DFT results

According to HSE06@PBE, Sn₂SSe₃ (#6) has a calculated band gap Eg of 1.18 eV.
At the HSE06@PBE level, Al₆AsP₂Sb₃ (#8) shows a calculated band gap Eg of 1.08 eV.